First-principles data

## Mg at the coincidence interface of Mo(110) with Ta-terminated WC-type TaN(0001), most stable site, one solute atom per 1.05 nm², matched at 15:14 surface cells, rotated by 0.4°, TaN strained by 1.4% and -0.7%
r²SCAN results
remark: an idealized interface, with no sites tried inside the TaN
minimum Mg-Mo distance from the solute: 2.73 Å
minimum Mg-Ta distance from the solute: 2.78 Å
Bader charge on the Mg solute atom: 1.55 e
volume of the Voronoi polyhedron around the Mg solute: 16.8 Å3